{"compound": "free-standing (011) slab of polar orthorhombic (Pca21) HfO2 with 8 cation layers", "system": "37 Å² surface cell with 1 × (3 O removed, 2 N substituted in) on each side, polar along [001]", "method": "HSE06 on r2SCAN+rVV10 geometries", "remark": "not checked against measurements; includes the effect of the field from its faces' net charge", "surface excess energy per unit area, averaged over the top and bottom surfaces and referenced to the crystal and free NH3 and H2O at 0 K [J m-2]": 3.389, "total energy referenced to the monoclinic (P21/c) bulk crystal and isolated NH3 and H2O at T = 0 K [meV per cation]": 1054.4}